Calculations on TiNb<sub>3</sub>Mo<sub>2</sub>C<sub>3</sub> (P3m1) with PBEsol yield a mean atomic volume of 13.1 Å³ per atom.